Calculated properties

LDA run on CuCaP (P-62m) (remark: doubtful: it includes the strain energy of another functional's geometry) finished: energy of formation = -0.81 eV per atom
GGA-PBE run on AlYSe₃ (P6₃/mmc) (remark: doubtful: it includes the strain energy of another functional's geometry) finished: energy of formation = -1.24 eV per atom
GGA-PBEsol run on CSi₇ (Cm) finished: volume = 17.2 Å³ per atom
rev-vdW-DF2 run on Cu₃GeO₄ (Cm) (remark: doubtful) finished: lattice constant a = 5.415 Å, shortest distance from Ge to its first shell of neighbours = 1.945 Å
PBE+D3(BJ) run on Ge₂SSe₃ (P3m1) finished: volume = 21.6 Å³ per atom
GGA-PBE run on Al₃YO₆ (C2/m), under biaxial strain of +0.75% in the (001) plane finished: energy relative to the unstrained cell = 1.167 meV/atom, mean in-plane stress, positive in tension = 2.383 GPa
GW (G0W0 from PBEsol) run on cubic PbCsBr₃ finished: calculated band gap = 2.76 eV
revPBE run on HgMg₃O₄ (Cmmm), under biaxial strain of -1.5% in the (100) plane finished: calculated smallest direct gap = 1.157 eV